Computed values

When a Ga atom (neighbours O at 1.81, 1.83 and 1.89 Å; H at 1.67 Å; nearest metal Zn at 3.01 Å; 1.67 Å from the defect) at an O vacancy holding two H (charge +2; as one H on metal and a hydroxyl; the missing O was bonded to 2 In and 1 Ga; nearest metals Ga at 1.9 Å, In at 2.0 Å, In at 2.3 Å, Ga at 3.3 Å and Zn at 3.6 Å) in a-InGaZnO4 obtained at a quenching rate of 3 K ps⁻¹ is calculated with LAK on r²SCAN geometries (remark: such values missed their lab check; a learned potential made the glass), the gallium-71 quadrupolar coupling C_Q is -14.1 MHz and the ηQ is 0.69.
We ran HSE06 on r²SCAN geometries on a Ga atom (bonded to 5 O; 2.51 Å from the defect) at interstitial H (charge +1; as a hydroxyl; nearest metals Ga at 2.4 Å, Ga at 2.5 Å, Ga at 2.7 Å, Ga at 3.1 Å and Ga at 3.3 Å) in a-Ga2O3 (remark: such values missed their lab check; a learned potential made the glass; includes a lasting rearrangement of the glass) and found that its gallium-71 quadrupolar coupling C_Q is -13.9 MHz.